First-principles data

When the aqueous cleavage of the Hf-O bond of Hf(OH)3-OAl(OH)2(H2O) (a cluster model of doped or mixed HfO2) by water (3 further explicit waters, in pure water, hydrolysis) is calculated with ωB97M-V/SMD//B3LYP-D4 (remark: this method missed its lab check; includes the metal's uptake of water; the metal may hold too few waters; forms with a further bridge, which can be much lower, were left out), the electronic energy of the transition state relative to the separated reactants (Hf-O breaks) is -104.9 kJ/mol.